- clean Cu(111) vs. SiOCH modelled as methylated a-SiO₂ with 2.8 Si-CH₃/nm² and 1.4 OH/nm², initial uptake of bis(cyclopentadienyl)ruthenium after the inhibitor butylphosphonic acid (100 Pa; a layer with a one-molecule gap in each cell wherever it stays, which leaves SiOCH with none), precursor pressure at the surface 10 Pa: transition-state theory on rev-vdW-DF2//r²SCAN+rVV10 (no better than guessing on published processes) (remark: this method missed its lab check on sticking probabilities; first steps on ideal surfaces, not a film's selectivity; one patch of a glass that a learned potential made; the slab may have a lower form; this approach missed its lab check on selectivity; uptake on Cu(111) is rough; uptake on SiOCH may be too low) log10 of the uptake rate on Cu(111) over that on SiOCH (250 °C) -16.0, log10 of the uptake rate on Cu(111) over that on SiOCH (350 °C) -13.5